Simulation summary

Sc6GeSe5 (C2/m) by r2SCAN meta-GGA → real permittivity ε′ at 633 nm 3.6, imaginary part of the dielectric constant at a wavelength of 633 nm 3.8